alpha-quartz SiO2, defect pair of a N dopant on an O site and a Ge dopant on a Si site (NO–GeSi), charge +1, spin 1, about C1 symmetry, nucleus: O with 2 Si at 1.58 to 1.64 Å, 2.67 Å from the atom with the most spin by PBEsol on HSE06 geometries => ¹⁷O Fermi contact term 0.16 MHz, A_dip(¹⁷O) (A∥ = A_iso + 2A_dip) -3.68 MHz, ¹⁷O quadrupole coupling constant -4.88 MHz, Voronoi spin population of the atom 0.047 electrons